DFT results

orthorhombic PbMgSSe (space group Pmm2)
functional: WC
heat of formation: -0.89 eV per atom

h-BN, -1% uniaxial strain along [11-20]
functional: PBE
conduction-band effective mass: 0.53 m_e

cubic ordered Mg₀.₂₅Zn₀.₇₅O (space group P-43m), +1.5% uniaxial strain along [001]
functional: rigid-ion Morse (force field)
energy difference ΔE with respect to the unstrained lattice: 0.363 meV per atom
σ (uniaxial, tension positive): 0.679 GPa

MgLaYO4 (space group I4mm)
functional: LDA
calculated direct band gap: 2.731 eV

orthorhombic Zr₃Mn₂Si₃ (space group Amm2)
functional: PBE
V/N: 17.5 A^3/atom

orthorhombic Al₃P₅N₈ (space group Pmm2)
functional: LDA
V/N: 11.3 A^3/atom

tetragonal Sr₂CoMnO₅ (space group P4/mmm)
functional: PBE
unit-cell edge length a: 5.483 angstrom
c-axis lattice parameter: 3.782 angstrom
mass per unit volume: 5.392 g/cm3
average nearest-neighbor distance: 2.067 angstrom
min. O–1NN distance: 1.882 angstrom
maximum first-shell bond length around oxygen: 1.995 angstrom

trigonal In₃NPAs (space group P3m1)
functional: PET-MAD-S 1.6 (machine-learned potential)
B0: 75 GPa

Ta3SnS6 (space group P63/mcm), -1.6% biaxial strain in the (11-20) plane
functional: MACE-MPA-0 (machine-learned potential)
V/N: 21.1 A^3/atom

Ba2HgFeS4 (space group P4/mmm), -1% biaxial strain in the (110) plane
functional: PBE
magnetic moment per atom: 0.40 μ_B/atom

rutile-type MnF₂
functional: PBEsol
B0: 94 GPa
experiment: bulk modulus = 87.99 GPa (rutile, 298 K, adiabatic, Hill average from single-crystal elastic constants, resonance)

WPtTe4, sheet
functional: revPBE
calculated bandgap energy: 0.00 eV

orthorhombic HfNbTi₂O₈ (space group Cmmm)
functional: TPSS
largest local spin magnetic moment μ_spin: 0.315 μ_B

hexagonal ordered MoS₀.₅Se₁.₅ (space group P-6m2), +0.75% biaxial strain in the (0001) plane
functional: GFN1-xTB (tight binding)
remark: doubtful: it relaxed to a cell whose proportions differ from the given one's by over 8%
conduction-band effective mass: 1.18 m_e

monoclinic HfMoO₅ (space group Pm)
functional: PET-MAD-S 1.6 (machine-learned potential)
V/N: 13.5 A^3/atom

SnSiO4 (space group P21), +3% biaxial strain in the (001) plane
functional: PBEsol
unit-cell edge length a: 5.414 angstrom
unit-cell parameter b: 9.117 angstrom
c-axis lattice parameter: 5.277 angstrom
mass per unit volume: 3.113 g/cm3
average nearest-neighbor distance: 1.677 angstrom
min. Si–1NN distance: 1.615 angstrom